First-principles data

At the r²SCAN level, NiAs-type barium monoxide (uniaxial [1-100] strain of -2.4%) shows a volume of 20 Å³ per atom. At the HSE level, GaB2As2Sb [P3m1] shows a bulk modulus of 99 GPa. At the GGA-PBEsol level, thallous iodate [R3m] shows a volume of 17 Å³ per atom. At the r²SCAN level, CdMgRb2F6 [Fm-3m] shows a lowest optical phonon at the zone centre (negative if imaginary) of 86.76 cm⁻¹, a mean lattice thermal conductivity at 300 K of 2.535 W/(m K) and a mean lattice thermal conductivity at 300 K with a single isotope of each element of 2.550 W/(m K). According to r2SCAN+D3(BJ)-ATM+SOC, Ag3Sc2 [I4/mmm] has a volume of 19 Å³ per atom. At the HSEsol+SOC level, CdGe2 [R-3m] shows a volume of 22 Å³ per atom. At the DFT-LDA level, chalcopyrite zinc silicon nitride (remark: without LO-TO splitting) shows a highest zone-center phonon of 893 cm⁻¹. At the HSE level, NiCu4 [C2/m] (lattice fixed to that of Cu4Al) shows a computed band gap of 0.0 eV. When unstrained Cu0.8Ni0.2 (alloy) is measured, the band gap is 0 eV (metallic, no gap). At the HSE level, GaMn2B6 [R-3m] shows a volume of 9 Å³ per atom. At the SevenNet-0 (machine-learned potential) level, Pt5Rh [C2/m] (uniaxial [100] strain of +3.6%) (remark: without LO-TO splitting) shows a highest zone-center phonon of 168 cm⁻¹. At the r2SCAN+D3(BJ) level, B2Cl3I3 [Pm] shows a volume of 34 Å³ per atom. At the GGA-PBEsol level, SrCrF6 [P312] (on the lattice of SrMoF6) (remark: without LO-TO splitting) shows a highest zone-center phonon of 586 cm⁻¹. According to r²SCAN, Mo3Nb [Cmcm] has a volume of 16 Å³ per atom. At the MS2 level, BaMgO2 [P4/nmm] (remark: doubtful) shows a hole mass (harmonic mean over directions) of 1.443 m_e. At the SevenNet-l3i5 (machine-learned potential) level, Ru3Rh [P6_3/mmc] shows a lowest optical phonon at the zone centre (negative if imaginary) of 86.03 cm⁻¹. According to r²SCAN, CaLi2I4 [C2/m] has an electron effective mass of 0.82 electron masses. At the PET-OMAD-S (machine-learned potential) level, Ge3C [C2/m] shows a bulk modulus of 102 GPa. At the LDA+U level, ZnMgCdSSe2 [Cc] shows a computed smallest direct gap of 1.480 eV. According to MACE-MPA-0 (machine-learned potential), CdMn4Nb [F-43m] has a lowest optical phonon at the zone centre (negative if imaginary) of 63.49 cm⁻¹. According to DFT-LDA, Ba2OPo [P4/nmm] (remark: without LO-TO splitting) has a highest zone-center phonon of 393 cm⁻¹. At the GGA-PBEsol level, Ga2MgSiSb4 [I-42m] shows a shear modulus (Hill average) of 24.56 GPa, a Young's modulus (Hill average) of 63.13 GPa, an elastic constant C11 of 73.07 GPa, an elastic constant C12 of 36.94 GPa and an elastic constant C13 of 38.04 GPa. According to GAM, Zn3Pt6CoNi2 [C2/m] has a formation energy of -0.3 eV per atom. According to PET-OMat-S+D3(BJ) (machine-learned potential), Cu3K3P2 [R-3m] (under 2 GPa) has a lowest optical phonon at the zone centre (negative if imaginary) of 95.10 cm⁻¹. At the HSE level, PbCu2Ge3As6 [P1] shows an energy of mixing from CuGe2As3 and CuPb2As3 in the Cc structure of 10.93 meV/atom.